DFT-r2SCAN gives ordered ZnS₀.₂Te₀.₈ [Imm2, no. 44] a directionally averaged hole effective mass (harmonic mean) of 0.380 m_e. DFT-HSE06 gives the (112̄0) BaSrZn₂Sn₂ surface [P3̄m1, no. 164] (thickness t = 6.9 Å) an electronic density of states near the Fermi level (within about 0.2 eV) of 0.278 states/eV per atom. DFT-PBEsol predicts that the (100) Pd₃Au₃Cu₂ surface [Immm, no. 71] (thickness t = 3.9 Å) has a γ_surf of 1.73 J/m². DFT-PBEsol gives Ta₂Pd [Fmmm, no. 69] an electronic density of states near the Fermi level (within about 0.2 eV) of 0.751 states/eV per atom, a ⟨v_F⟩ of 4.629 10⁵ m/s, a Voigt–Reuss–Hill shear modulus of 67.08 GPa, a Young's modulus (Voigt–Reuss–Hill average) of 182.6 GPa, a ν_VRH of 0.361 and an aggregate compressional wave velocity V_P of 4.425 km s⁻¹. DFT-PBEsol predicts that a neutral missing F atom (V_F) (site 1 of 2) in Fr₂AsOF₅ [I4mm, no. 107] (36-site supercell) (remark: doubtful: the cell isn't fully relaxed) has a calculated max. energy gap near E_F of 1.474 eV and a calculated HOMO-LUMO energy gap ΔE_HL of 0.778 eV. DFT-PBEsol gives Zn substituting for Cu in LiCuIn2S4 [I-4] (1 in 4) a calculated max. energy gap near E_F of 0.683 eV and a calculated HOMO-LUMO energy gap ΔE_HL of 0.000 eV. DFT-r2SCAN predicts that Ca₃CrN₃ [Cmcm, no. 63] has a magnetic moment per atom of 0.14 μ_B/atom. DFT-PBEsol predicts that the (100) surface of Pd4Ni5 [I4/mmm] (7.8 Å film) has a nearest-neighbor distance averaged over all atoms of 2.443 Å, a slab thickness between the outermost nuclei of 6.625 Å and a shortest interatomic distance d_min of 2.337 Å. SevenNet-l3i5 (machine-learned potential) gives La₂PdN₂ [I4/mmm, no. 139] a C44 of 30.94 GPa, a ν_VRH of 0.326, an aggregate compressional wave velocity V_P of 4.859 km s⁻¹, an isotropic aggregate V_S of 2.470 km s⁻¹ and an elastic-constant Debye temperature T_D of 312.4 K. DFT-HSE06 predicts that the (100) surface of Sr2MgZnBi4 [I-4m2] (4.5 Å film) has a calculated lowest direct bandgap of 0.868 eV. HSE06+D3(BJ) predicts that a neutral missing W atom (V_W) in WSSe [Pnma, no. 62] (24-site supercell) (remark: doubtful: the k-mesh, or the interpolation on it, may be too coarse) has a calculated HOMO-LUMO energy gap ΔE_HL of 0.000 eV. PBEsol+DMFT gives a (110) film of FeSi2 (about 8 Å thick, with Mn for the outermost Fe) a largest screened d-shell local moment in the paramagnetic phase of 2.312 μB and a largest unscreened (instantaneous) d-shell local moment of 2.787 μB.